First-principles data

1. Zr$_{3}$GeCN (P$\bar{3}$m1, #164): r2SCAN mean Bader basin volume (Zr) 12.9 Å³, mean Bader basin volume (Ge) 23.9 Å³, mean Bader basin volume (C) 14.3 Å³, mean Bader basin volume (N) 12.9 Å³
2. barium lead chloride (Ba$_{5}$Pb$_{3}$Cl) (C2/m, #12): r2SCAN states at the Fermi level per eV per atom of its element (Ba 5d) 0.079, states at the Fermi level per eV per atom of its element (Pb 6s) 0.010, states at the Fermi level per eV per atom of its element (Pb 6p) 0.15, states at the Fermi level per eV per atom of its element (Cl 3p) 0.003
3. CsNa2CrO4 (I-42m): r²SCAN+U hole mass (in the ab plane) 5.7 m_e
4. intermetallic Fe$_{5}$Co$_{3}$ (R$\bar{3}$m, #166): r2SCAN bulk modulus 206 GPa
5. CaCr$_{2}$(P$_{2}$O$_{7}$)$_{2}$ (P1, #1): r²SCAN+U shifted to the HSE06 gap refractive index at long wavelengths 1.71, electronic permittivity 2.93, refractive index at 589 nm 1.73, birefringence at long wavelengths 0.029, birefringence at 589 nm 0.033, Abbe number 48
6. BaRhSnGe (P4/nmm): r2SCAN electrons per atom (filled shells, Sn 5p) 2.9, band centre from the Fermi level (filled shells, Sn 5p) -2.32 eV, electrons per atom (filled shells, Ge 4s) 1.6, band centre from the Fermi level (filled shells, Ge 4s) -8.83 eV, electrons per atom (filled shells, Ge 4p) 3.1, band centre from the Fermi level (filled shells, Ge 4p) -2.99 eV
7. intermetallic ScNi$_{4}$Ga$_{8}$ (I4/mmm, #139): r2SCAN mean interband ε2 from 800 to 2500 nm 37
8. V4SiC2 (Cmcm): r2SCAN interband ε2 (3 eV) 16, interband ε2 (5 eV) 11
9. Ti$_{8}$C$_{3}$O$_{3}$N (R$\bar{3}$m, #166): r2SCAN plasma frequency 3.22 eV, rms Fermi velocity 2.96 ×10⁵ m/s, resistivity times mean free path 15.2 ×10⁻¹⁶ Ω m², lowest plasma frequency 2.55 eV, highest plasma frequency 3.50 eV, resistivity times mean free path along best axis 13.0 ×10⁻¹⁶ Ω m²
10. scandium vanadium silicide (ScVSi) (P4/nmm, #129): r2SCAN mean interband ε2 from 800 to 2500 nm 24
11. intermetallic La$_{6}$FeIn$_{2}$ (I4/mmm, #139): r2SCAN bulk modulus 35 GPa
12. Zr$_{2}$GeSiSe$_{2}$ (P$\bar{4}$m2, #115): r2SCAN electrons per atom (filled shells, Si 3p) 2.8, electrons per atom (filled shells, Se 4p) 4.5, band centre from the Fermi level (filled shells, Se 4p) -4.21 eV